compound	symmetry	theory	remark	maximum zone-center phonon frequency (no LO-TO splitting) [1/cm]
Mg6S3Te2Se	P31m	DFT-PBE	without LO-TO splitting	331